Calculated properties

r2SCAN meta-GGA gives gadolinium-155 Mössbauer spectra of Gd2CoSn4 [Amm2] a mean isomer shift δ with respect to a source in SmPd3 of 0.65 mm/s.

HSE06 hybrid DFT gives Sr5Ti2N6 [C2/c] a calculated electronic band gap of 2.59 eV.